Simulation summary

crystal & case & method & remark & result \\
\hline
B2H6 adsorbed on β-Si3N4(0001) with 6.0 NH2 and 6.0 NH per nm² & coverage 0.67 per nm², intact & r²SCAN+rVV10 & - & E_def(surface) 0.01 eV; adsorbate distortion energy 0.01 eV; adsorbate-slab interaction energy, excluding deformation energies -0.35 eV; nonlocal vdW term of the adsorption energy -0.17 eV \\
CO adsorbed on Mo(110)-(2×1)-O with 0.5 ML O in threefold hollows & intact molecule, surface coverage 0.89 nm^-2 & r²SCAN+rVV10 & - & E_def(surface) 0.27 eV; adsorbate distortion energy 0.06 eV; adsorbate-slab interaction energy, excluding deformation energies -1.70 eV; nonlocal vdW term of the adsorption energy -0.19 eV; adsorption ΔZPE 0.06 eV; highest harmonic wavenumber of the adsorbate 1927 cm-1 \\
AlMe2Cl adsorbed on hydroxylated α-Al2O3(0001), with 15.3 bridging OH per nm² & coverage 0.73 per nm², intact & r²SCAN+rVV10 & - & E_def(surface) 0.55 eV; adsorbate distortion energy 0.86 eV; adsorbate-slab interaction energy, excluding deformation energies -3.43 eV; nonlocal vdW term of the adsorption energy -0.39 eV \\
SiH3(NEt2) adsorbed on amorphous SiO2 with 4.1 OH per nm² & intact molecule, surface coverage 0.69 nm^-2 & r²SCAN+rVV10 & one small patch, and a learned potential made the glass; the surface is metastable, as it has a lower form & E_def(surface) 0.17 eV; adsorbate distortion energy 0.07 eV; adsorbate-slab interaction energy, excluding deformation energies -1.18 eV; nonlocal vdW term of the adsorption energy -0.37 eV \\
In(acac)3 adsorbed on hydroxylated β-Ga2O3(010), with 5.8 terminal OH and 5.8 bridging OH per nm² & coverage 0.49 per nm², intact & r²SCAN+rVV10 & partly dissociated, with a bond stretched by over 18% & E_def(surface) 1.52 eV; adsorbate distortion energy 1.89 eV; adsorbate-slab interaction energy, excluding deformation energies -5.22 eV; nonlocal vdW term of the adsorption energy -1.19 eV \\
AlCl3 on the bare 4H-SiC(11-20) surface & intact molecule, surface coverage 0.93 nm^-2 & r²SCAN+rVV10 & - & E_def(surface) 0.57 eV; adsorbate distortion energy 1.36 eV; adsorbate-slab interaction energy, excluding deformation energies -5.55 eV; nonlocal vdW term of the adsorption energy -0.43 eV; adsorption ΔZPE 0.04 eV; highest harmonic wavenumber of the adsorbate 799 cm-1 \\
BMe3 adsorbed on Ru(0001), with a quarter layer of O in hcp hollows (2×2) & intact molecule, surface coverage 0.99 nm^-2 & r²SCAN+rVV10 & - & E_def(surface) 0.10 eV; adsorbate distortion energy 0.75 eV; adsorbate-slab interaction energy, excluding deformation energies -1.66 eV; nonlocal vdW term of the adsorption energy -0.48 eV \\
BuPO3H2 adsorbed on TiN(111), with a full layer of NH in the places of the next N & coverage 0.68 per nm², intact & r²SCAN+rVV10 & an idealized termination & E_def(surface) 0.28 eV; adsorbate distortion energy 0.12 eV; adsorbate-slab interaction energy, excluding deformation energies -1.41 eV; nonlocal vdW term of the adsorption energy -0.37 eV \\
Ta(NMe2)5 adsorbed on bare Ge(100), with buckled dimers (p(2×2)) & intact molecule, surface coverage 0.78 nm^-2 & r²SCAN+rVV10 & partly dissociated, with a bond stretched by over 18%; at best metastable, as a reacted form is lower in r2SCAN+rVV10 & E_def(surface) 0.44 eV; adsorbate distortion energy 1.34 eV; adsorbate-slab interaction energy, excluding deformation energies -3.26 eV; nonlocal vdW term of the adsorption energy -0.75 eV \\
N2O adsorbed on θ-TaN(0001), with a full layer of NH in the places of the next N & coverage 1.12 per nm², intact & r²SCAN+rVV10 & an idealized termination; at best metastable, as a reacted form is lower in r2SCAN+rVV10 & E_def(surface) 0.01 eV; adsorbate distortion energy 0.00 eV; adsorbate-slab interaction energy, excluding deformation energies -0.20 eV; nonlocal vdW term of the adsorption energy -0.14 eV; adsorption ΔZPE 0.01 eV; highest harmonic wavenumber of the adsorbate 2333 cm-1 \\
chlorotrimethylsilane on the clean Ta(110) surface & intact molecule, surface coverage 0.81 nm^-2 & r²SCAN+rVV10 & at best metastable, as a reacted form is lower in r2SCAN+rVV10 & E_def(surface) 0.12 eV; adsorbate distortion energy 0.25 eV; adsorbate-slab interaction energy, excluding deformation energies -1.28 eV; nonlocal vdW term of the adsorption energy -0.46 eV \\
(3-aminopropyl)triethoxysilane adsorbed on amorphous HfO2 with 6.7 OH per nm² & intact molecule, surface coverage 0.42 nm^-2 & r²SCAN+rVV10 & one small patch, and a learned potential made the glass & E_def(surface) 0.36 eV; adsorbate distortion energy 0.09 eV; adsorbate-slab interaction energy, excluding deformation energies -2.59 eV; nonlocal vdW term of the adsorption energy -0.79 eV \\
tBuNH2 adsorbed on Si0.5Ge0.5(100)-(2×1), with one H on each dimer atom & intact molecule, surface coverage 0.82 nm^-2 & r²SCAN+rVV10 & one random arrangement of the alloy & E_def(surface) 0.01 eV; adsorbate distortion energy 0.00 eV; adsorbate-slab interaction energy, excluding deformation energies -0.36 eV; nonlocal vdW term of the adsorption energy -0.25 eV \\
SiH4 on bare C54-phase TiSi2(001) & intact molecule, surface coverage 0.64 nm^-2 & r²SCAN+rVV10 & the thin slab distorts; the surface is metastable, as it has a lower form & E_def(surface) 0.35 eV; adsorbate distortion energy 2.16 eV; adsorbate-slab interaction energy, excluding deformation energies -3.53 eV; nonlocal vdW term of the adsorption energy -0.22 eV; adsorption ΔZPE -0.01 eV; highest harmonic wavenumber of the adsorbate 2120 cm-1 \\
MeNH2 adsorbed on bare NiSi(010), in the setting Pnma, whose b is the shortest axis & coverage 0.89 per nm², intact & r²SCAN+rVV10 & the thin slab distorts; the surface is metastable, as it has a lower form & E_def(surface) 0.05 eV; adsorbate distortion energy 0.04 eV; adsorbate-slab interaction energy, excluding deformation energies -1.73 eV; nonlocal vdW term of the adsorption energy -0.24 eV \\
Hf(OMe)4 adsorbed on bare Cu2O(111) & intact molecule, surface coverage 0.81 nm^-2 & r²SCAN+rVV10 & - & E_def(surface) 1.12 eV; adsorbate distortion energy 1.78 eV; adsorbate-slab interaction energy, excluding deformation energies -6.33 eV; nonlocal vdW term of the adsorption energy -0.72 eV \\
aniline adsorbed on fluorinated bixbyite In2O3(111), with 3.4 bridging F per nm² & intact molecule, surface coverage 0.56 nm^-2 & r²SCAN+rVV10 & - & E_def(surface) 0.21 eV; adsorbate distortion energy 0.03 eV; adsorbate-slab interaction energy, excluding deformation energies -2.28 eV; nonlocal vdW term of the adsorption energy -0.55 eV \\
Cr(CO)6 adsorbed on bare W(110) & coverage 0.88 per nm², intact & r²SCAN+rVV10 & at best metastable, as a reacted form is lower in r2SCAN+rVV10 & E_def(surface) 0.75 eV; adsorbate distortion energy 6.59 eV; adsorbate-slab interaction energy, excluding deformation energies -12.38 eV; nonlocal vdW term of the adsorption energy -1.05 eV \\
pyridine adsorbed on a free sheet of graphene & coverage 0.77 per nm², intact & r²SCAN+rVV10 & - & E_def(surface) 0.00 eV; adsorbate distortion energy 0.00 eV; adsorbate-slab interaction energy, excluding deformation energies -0.44 eV; nonlocal vdW term of the adsorption energy -0.28 eV \\
HF adsorbed on fluorinated bixbyite Y2O3(111) with 3.1 bridging F per nm² & intact molecule, surface coverage 0.52 nm^-2 & r²SCAN+rVV10 & at best metastable, as a reacted form is lower in r2SCAN+rVV10 & E_def(surface) 0.25 eV; adsorbate distortion energy 0.26 eV; adsorbate-slab interaction energy, excluding deformation energies -1.64 eV; nonlocal vdW term of the adsorption energy -0.08 eV; adsorption ΔZPE 0.07 eV; highest harmonic wavenumber of the adsorbate 2247 cm-1 \\
HCl adsorbed on Si(100)-(2×1), with one NH2 and one H on each dimer, and every NH2 on the same side of the row & coverage 0.85 per nm², intact & r²SCAN+rVV10 & at best metastable, as a reacted form is lower in r2SCAN+rVV10 & E_def(surface) 0.01 eV; adsorbate distortion energy 0.01 eV; adsorbate-slab interaction energy, excluding deformation energies -0.27 eV; nonlocal vdW term of the adsorption energy -0.10 eV; adsorption ΔZPE 0.03 eV; highest harmonic wavenumber of the adsorbate 2692 cm-1 \\
TiCl4/RuAl(110), clean surface & intact molecule, surface coverage 1.00 nm^-2 & r²SCAN+rVV10 & partly dissociated, with a bond stretched by over 18%; at best metastable, as a reacted form is lower in r2SCAN+rVV10 & E_def(surface) 0.30 eV; adsorbate distortion energy 4.06 eV; adsorbate-slab interaction energy, excluding deformation energies -7.42 eV; nonlocal vdW term of the adsorption energy -0.70 eV; adsorption ΔZPE -0.01 eV; highest harmonic wavenumber of the adsorbate 353 cm-1 \\
GaMe3 adsorbed on a free monolayer of WS2 & intact molecule, surface coverage 0.72 nm^-2 & r²SCAN+rVV10 & - & E_def(surface) 0.00 eV; adsorbate distortion energy 0.04 eV; adsorbate-slab interaction energy, excluding deformation energies -0.53 eV; nonlocal vdW term of the adsorption energy -0.34 eV \\
Ti(OiPr)4 adsorbed on bare AlN(10-10) & intact molecule, surface coverage 0.59 nm^-2 & r²SCAN+rVV10 & - & E_def(surface) 0.85 eV; adsorbate distortion energy 2.75 eV; adsorbate-slab interaction energy, excluding deformation energies -9.13 eV; nonlocal vdW term of the adsorption energy -1.10 eV \\
adsorbed MoF6 on an isolated S-deficient MoS2 monolayer, one out of every 16 upper-face S atoms being absent & intact molecule, surface coverage 0.72 nm^-2 & r²SCAN+rVV10 & the gap nearly closes, so it's sensitive to the cell and method & E_def(surface) 0.00 eV; adsorbate distortion energy 0.01 eV; adsorbate-slab interaction energy, excluding deformation energies -0.39 eV; nonlocal vdW term of the adsorption energy -0.27 eV \\
Si(OEt)4 adsorbed on bare Rh(111) & intact molecule, surface coverage 1.01 nm^-2 & r²SCAN+rVV10 & - & E_def(surface) 0.06 eV; adsorbate distortion energy 0.27 eV; adsorbate-slab interaction energy, excluding deformation energies -2.17 eV; nonlocal vdW term of the adsorption energy -1.08 eV \\
H2S on GaAs(100)(2×2) terminated by As dimers carrying one H per dimer & intact molecule, surface coverage 0.78 nm^-2 & r²SCAN+rVV10 & - & E_def(surface) 0.01 eV; adsorbate distortion energy 0.00 eV; adsorbate-slab interaction energy, excluding deformation energies -0.32 eV; nonlocal vdW term of the adsorption energy -0.15 eV; adsorption ΔZPE 0.03 eV; highest harmonic wavenumber of the adsorbate 2697 cm-1 \\
SiH3(NEt2) adsorbed on bare NiAl(110) & intact molecule, surface coverage 1.08 nm^-2 & r²SCAN+rVV10 & - & E_def(surface) 0.54 eV; adsorbate distortion energy 2.11 eV; adsorbate-slab interaction energy, excluding deformation energies -4.65 eV; nonlocal vdW term of the adsorption energy -0.57 eV \\
Si2H6 on clean monoclinic ZrO2(-111) & intact molecule, surface coverage 0.75 nm^-2 & r²SCAN+rVV10 & at best metastable, as a reacted form is lower in r2SCAN+rVV10 & E_def(surface) 0.94 eV; adsorbate distortion energy 1.59 eV; adsorbate-slab interaction energy, excluding deformation energies -3.54 eV; nonlocal vdW term of the adsorption energy -0.39 eV \\
EtOH adsorbed on hydroxylated wurtzite ZnO(10-10), with 3.0 terminal OH, 3.0 bridging OH and 3.0 H2O per nm² & intact molecule, surface coverage 0.75 nm^-2 & r²SCAN+rVV10 & - & E_def(surface) 0.43 eV; adsorbate distortion energy 0.06 eV; adsorbate-slab interaction energy, excluding deformation energies -1.31 eV; nonlocal vdW term of the adsorption energy -0.25 eV \\
N2 adsorbed on bare Ti(0001) & coverage 0.84 per nm², intact & r²SCAN+rVV10 & the slab's magnetism is unchecked; the slab's magnetism is probably much exaggerated & E_def(surface) 0.41 eV; adsorbate distortion energy 2.65 eV; adsorbate-slab interaction energy, excluding deformation energies -6.92 eV; nonlocal vdW term of the adsorption energy -0.18 eV; adsorption ΔZPE 0.05 eV; highest harmonic wavenumber of the adsorbate 1137 cm-1 \\
atomic O adsorbed on fluorinated hexagonal La2O3(0001), with 15.0 F per nm² & coverage of 0.83 nm⁻² & r²SCAN+rVV10 & the clean slab may have lower forms; one of several forms of this termination; the surface is metastable, as it has a lower form; a bond of the surface opens & E_def(surface) 1.37 eV; adsorbate-slab interaction energy, excluding deformation energies -4.22 eV; nonlocal vdW term of the adsorption energy -0.09 eV; adsorption ΔZPE 0.08 eV; highest harmonic wavenumber of the adsorbate 879 cm-1 \\